r²SCAN run on YLuBi2O8 (space group C2, no. 5) finished: bulk elastic modulus = 144 GPa
r²SCAN run on CaIn2As2O7 (space group R32, no. 155) finished: E_form = -1.75 eV/atom